DFT results

| Compound | Symmetry | System | Theory | Result |
|---|---|---|---|---|
| Cr2N5Nb2V | Imm2 | - | r2SCAN meta-GGA | total magnetic moment per atom 0.61 μB per atom |
| ZnGeSe | P3m1 | - | rev-vdW-DF2 | bulk modulus 51 GPa |
| InNi4U | F-43m | under uniaxial strain of +1.5% in the [110] direction | DFT-LDA | theoretical energy gap 0.00 eV |
| BaCF2MnO3 | P63/m | AFM, alternating (0001) planes | DFT-LDA | total magnetic moment per atom 0.00 μB per atom |